{"compound": "rhombohedral Ga1 In2 O6 Sc1", "space_group": "No. 146", "method": "DFT (PBEsol)", "bulk modulus K [GPa]": 180}
{"compound": "orthorhombic Mo1 O4 Si1", "space_group": "No. 65", "method": "DFT (PBEsol)", "bulk modulus K [GPa]": 294}
{"compound": "rhombohedral Al4 Ga1 P2 Sb3", "space_group": "No. 160", "method": "SevenNet-l3i5 (machine-learned potential)", "bulk modulus K [GPa]": 55}
{"compound": "rhombohedral ordered In₀.₅Ga₀.₅Se", "space_group": "No. 160", "method": "PBE+D3(BJ)", "bulk modulus K [GPa]": 29}